Simulation summary

When Fe_Co in CoRhTa4 [P4/mcc] (1 in every 4 substituted) is calculated with HISS, the average DOS within approximately ±0.4 eV of the Fermi level is 0.593 states/eV per atom.
When NiZr4P [P4/mcc] is calculated with GAM, the average DOS within approximately ±0.4 eV of the Fermi level is 0.938 states/eV per atom.
When neutral V_Fe (site 1 of 4) in Fe8Mo3W [P3m1] (calculated in a cell of 36 atoms) is calculated with r2SCAN, the average DOS within approximately ±0.4 eV of the Fermi level is 0.789 states/eV per atom, the spin polarisation near the Fermi level is -2.51 %, the total spin moment per cell is 60.51 μB and the max. atomic spin moment ms is 2.866 μB.
When neutral Ga_Ge in Ga3La3Ge [Imm2] (calculated in a cell of 35 atoms) is calculated with PBEsol, the average DOS within approximately ±0.4 eV of the Fermi level is 0.771 states/eV per atom.
When neutral Rh_i in Sn3RhIr2Mg3 [P-62m] (calculated in a cell of 27 atoms) is calculated with HSE06, the average DOS within approximately ±0.4 eV of the Fermi level is 0.348 states/eV per atom.
We ran SOGGA on Rh2Mg2Sr [I4/mmm] and found that its average DOS within approximately ±0.4 eV of the Fermi level is 0.594 states/eV per atom.
We ran LDA on Sb substituting for Al in θ-Al2Cu [I4/mcm] (25% Sb) and found that its average DOS within approximately ±0.4 eV of the Fermi level is 0.310 states/eV per atom.
We ran MS-PBEl on Ag_Rh in In3Rh2Sc3 [P-62m] (1 in every 6 substituted) and found that its average DOS within approximately ±0.4 eV of the Fermi level is 0.579 states/eV per atom.
We ran r2SCAN+D3(BJ)-ATM+SOC on Au substituting for Mo in A15 Mo3Sn [Pm-3n] (1 in 24) and found that its average DOS within approximately ±0.4 eV of the Fermi level is 0.586 states/eV per atom.
We ran TM on Cu_Ir in A15 IrMo3 (1 in every 8 substituted) and found that its average DOS within approximately ±0.4 eV of the Fermi level is 1.026 states/eV per atom.
We ran rev-vdW-DF2 on Ta_Ti in Rh5Ti2Si [Pbam] (12.5% Ta doping) and found that its average DOS within approximately ±0.4 eV of the Fermi level is 0.387 states/eV per atom.
When neutral V_Ru in Ga2PtRu [P4/mmm] (calculated in a cell of 32 atoms) is calculated with mBEEF, the average DOS within approximately ±0.4 eV of the Fermi level is 0.258 states/eV per atom.
We ran v2-sregTM on neutral V_Ti (site 1 of 4) in Al2WTi4C3 [R3m] (calculated in a cell of 40 atoms) and found that its average DOS within approximately ±0.4 eV of the Fermi level is 0.359 states/eV per atom.
When a neutral Ge vacancy (site 13 of 13) in SnGe13C2 [Cm] (48-atom cell) is calculated with r2SCAN (remark: doubtful: a label or description may not fit the structure that was computed), the average DOS within approximately ±0.4 eV of the Fermi level is 0.169 states/eV per atom.
We ran rev-vdW-DF2 on Au8TaZr [Cmmm] and found that its average DOS within approximately ±0.4 eV of the Fermi level is 0.524 states/eV per atom.
We ran r2SCAN on Al4CuNi2 [C2/m] and found that its average DOS within approximately ±0.4 eV of the Fermi level is 0.302 states/eV per atom.